DFT results

At the DFT-r2SCAN level, the asymmetric 33.6° grain boundary (-2 -13 5)/(-3 -3 2) (Σ33) in L12 Zr3Al (remark: not checked against measurements; a lower structure may exist; may depend on the cell's size) shows a specific grain boundary energy of 0.96 J/m2.